First-principles data

Q: What does DFT-PBE give for Tl2Y2S3O in Pm, No. 6 (-1% equibiaxial strain in (001))?
A: The average volume per atom is 25 A^3/atom.